First-principles data

According to DFT-PBE, a neutral Mg vacancy (VMg) (6-fold site) in ordered MgSi₀.₅Ge₀.₅O₃ (Cm) (30-atom simulation cell) has an average nearest-neighbor outward relaxation at the defect site of 0.017 Å and a maximum host-atom displacement of 0.204 Å. At the AM05 level, InN (F-43m) shows a polycrystalline longitudinal sound velocity of 5.449 km s⁻¹, an aggregate shear-wave velocity V_S of 2.796 km s⁻¹ and a θ_D from the mean sound velocity of 373.6 K. When InN (P63mc) is measured, the Debye temperature is 660 K (298 K).